## SrIrP (No. 198), structure optimized with r2SCAN
r2SCAN + SOC + Boltzmann transport with a constant mean free path results
remark: the same calculation in r2SCAN missed its lab check
ordinary Hall effect (OHE) coefficient at 295 K (weak field, negative for electrons): 9.60 ×10⁻¹⁰ m³/C